Computed values

Formula & Space group & Case & Method & Remark & Result \\
\hline
BaPd$_2$S$_4$ & No. 11 & free holes & r2SCAN with spin–orbit coupling & The undoped crystal's own electrons and holes change the coefficient by 10 μV/K or more up to 10¹⁸ per cm³ at 900 K, and the second set's often at heavier doping and lower temperature too. Those values hang on the gap, and on giving electrons and holes the same relaxation time. r2SCAN usually makes a gap too narrow. HSE06 gives these bands a gap of 1.78 eV & Seebeck coefficient α for a doping density of 1e+18/cm³ at 300 K 671 uV/K; Seebeck coefficient α for a doping density of 1e+19/cm³ at 300 K 473 uV/K; Seebeck coefficient α for a doping density of 1e+20/cm³ at 300 K 275 uV/K; Seebeck coefficient α for a doping density of 1e+21/cm³ at 300 K 91 uV/K \\
BaGa2Sb2O7 & R32 & electrons & r2SCAN with spin–orbit coupling & - & Seebeck coefficient α for a doping density of 1e+18/cm³ at 300 K -611 uV/K; Seebeck coefficient α for a doping density of 1e+19/cm³ at 300 K -413 uV/K; Seebeck coefficient α for a doping density of 1e+20/cm³ at 300 K -216 uV/K; Seebeck coefficient α for a doping density of 1e+21/cm³ at 300 K -47 uV/K \\
C$_6$H$_{12}$CaO$_{14}$P$_2$ & No. 2 & free holes & r2SCAN with spin–orbit coupling & The holes are so heavy that they may hop rather than move in bands, which the calculation assumes & Seebeck coefficient α for a doping density of 1e+18/cm³ at 300 K 794 uV/K; Seebeck coefficient α for a doping density of 1e+19/cm³ at 300 K 595 uV/K; Seebeck coefficient α for a doping density of 1e+20/cm³ at 300 K 396 uV/K; Seebeck coefficient α for a doping density of 1e+21/cm³ at 300 K 195 uV/K \\
CsAuF$_6$ & No. 148 & free holes & r2SCAN with spin–orbit coupling & The holes are so heavy that they may hop rather than move in bands, which the calculation assumes & Seebeck coefficient α for a doping density of 1e+18/cm³ at 300 K 770 uV/K; Seebeck coefficient α for a doping density of 1e+19/cm³ at 300 K 572 uV/K; Seebeck coefficient α for a doping density of 1e+20/cm³ at 300 K 375 uV/K; Seebeck coefficient α for a doping density of 1e+21/cm³ at 300 K 186 uV/K \\
Mg$_3$V$_2$O$_8$ & No. 64 & free holes & r2SCAN with spin–orbit coupling & - & Seebeck coefficient α for a doping density of 1e+18/cm³ at 300 K 668 uV/K; Seebeck coefficient α for a doping density of 1e+19/cm³ at 300 K 470 uV/K; Seebeck coefficient α for a doping density of 1e+20/cm³ at 300 K 276 uV/K; Seebeck coefficient α for a doping density of 1e+21/cm³ at 300 K 107 uV/K \\
Ba4SrSn5O15 & P4/mmm & electrons & r2SCAN with spin–orbit coupling & - & Seebeck coefficient α for a doping density of 1e+18/cm³ at 300 K -290 uV/K; Seebeck coefficient α for a doping density of 1e+19/cm³ at 300 K -118 uV/K; Seebeck coefficient α for a doping density of 1e+20/cm³ at 300 K -24 uV/K \\
CaZnGe & P-6m2 & holes & r2SCAN with spin–orbit coupling & The undoped crystal's own electrons and holes change the coefficient by 10 μV/K or more up to 10²¹ per cm³ at 300 K, up to 10²¹ at 600 K and up to 10²¹ at 900 K, and the second set's often at heavier doping and lower temperature too. Those values, of which some even have their sign reversed, hang on the overlap, and on giving electrons and holes the same relaxation time. r2SCAN can close a real gap. HSE06 gives these bands no gap & Seebeck coefficient α for a doping density of 1e+18/cm³ at 300 K -10 uV/K; Seebeck coefficient α for a doping density of 1e+19/cm³ at 300 K -10 uV/K; Seebeck coefficient α for a doping density of 1e+20/cm³ at 300 K -10 uV/K; Seebeck coefficient α for a doping density of 1e+21/cm³ at 300 K 5 uV/K \\
BaMg$_2$Al$_2$N$_4$ & No. 8 & n-type carriers & r2SCAN with spin–orbit coupling & - & Seebeck coefficient α for a doping density of 1e+18/cm³ at 300 K -503 uV/K; Seebeck coefficient α for a doping density of 1e+19/cm³ at 300 K -307 uV/K; Seebeck coefficient α for a doping density of 1e+20/cm³ at 300 K -132 uV/K; Seebeck coefficient α for a doping density of 1e+21/cm³ at 300 K -37 uV/K \\
CaAg2O4 & I41/a & electrons & r2SCAN with spin–orbit coupling & The undoped crystal's own electrons and holes change the coefficient by 10 μV/K or more up to 10¹⁸ per cm³ at 900 K, and the second set's often at heavier doping and lower temperature too. Those values hang on the gap, and on giving electrons and holes the same relaxation time. r2SCAN usually makes a gap too narrow. HSE06 gives these bands a gap of 2.48 eV & Seebeck coefficient α for a doping density of 1e+18/cm³ at 300 K -590 uV/K; Seebeck coefficient α for a doping density of 1e+19/cm³ at 300 K -393 uV/K; Seebeck coefficient α for a doping density of 1e+20/cm³ at 300 K -201 uV/K; Seebeck coefficient α for a doping density of 1e+21/cm³ at 300 K -59 uV/K \\
SrLa$_2$O$_4$ & No. 63 & free holes & r2SCAN with spin–orbit coupling & - & Seebeck coefficient α for a doping density of 1e+18/cm³ at 300 K 735 uV/K; Seebeck coefficient α for a doping density of 1e+19/cm³ at 300 K 537 uV/K; Seebeck coefficient α for a doping density of 1e+20/cm³ at 300 K 340 uV/K; Seebeck coefficient α for a doping density of 1e+21/cm³ at 300 K 150 uV/K \\
CaIn$_2$P$_2$ & No. 166 & n-type carriers & r2SCAN with spin–orbit coupling & The undoped crystal's own electrons and holes change the coefficient by 10 μV/K or more up to 10¹⁸ per cm³ at 900 K, and the second set's often at heavier doping and lower temperature too. Those values hang on the gap, and on giving electrons and holes the same relaxation time. r2SCAN usually makes a gap too narrow. HSE06 gives these bands a gap of 1.13 eV & Seebeck coefficient α for a doping density of 1e+18/cm³ at 300 K -424 uV/K; Seebeck coefficient α for a doping density of 1e+19/cm³ at 300 K -233 uV/K; Seebeck coefficient α for a doping density of 1e+20/cm³ at 300 K -87 uV/K; Seebeck coefficient α for a doping density of 1e+21/cm³ at 300 K -50 uV/K \\
CdGeAsP & No. 9 & free holes & r2SCAN with spin–orbit coupling & The undoped crystal's own electrons and holes change the coefficient by 10 μV/K or more up to 10¹⁸ per cm³ at 900 K, and the second set's often at heavier doping and lower temperature too. Those values hang on the gap, and on giving electrons and holes the same relaxation time. r2SCAN usually makes a gap too narrow. HSE06 gives these bands a gap of 1.06 eV & Seebeck coefficient α for a doping density of 1e+18/cm³ at 300 K 342 uV/K; Seebeck coefficient α for a doping density of 1e+19/cm³ at 300 K 181 uV/K; Seebeck coefficient α for a doping density of 1e+20/cm³ at 300 K 98 uV/K; Seebeck coefficient α for a doping density of 1e+21/cm³ at 300 K 45 uV/K \\